amorphous HfO2 surface with an OH density of 6.7 nm⁻², reaction Hf(NMe2)4 → HfC8H24N4(H)* (in which the surface's O-H bond parts, with what it took from the surface in brackets; Hf(NMe2)4 = tetrakis(dimethylamido)hafnium) at a full inhibitor layer of 1-hexyne (bound by BuCCH + OH* → C6H9* + H2O; 5.0 per nm²), less one molecule per cell,, surface cell area 1.19 nm², p = 10 Pa by transition-state theory on r²SCAN+rVV10 (remark: not checked against measurements; from a constrained structure, not a true saddle; one patch of a glass that a learned potential made; the product can fall back, so it assumes a further step that takes 1 s; the top may be a constrained point on the way into the layer; with estimated vibrations) → log10(r_net / s⁻¹) per site at 150 °C, competing reactions neglected -11.0, log10(r_net / s⁻¹) per site at 250 °C, competing reactions neglected -12.9, log10(r_net / s⁻¹) per site at 350 °C, competing reactions neglected -14.1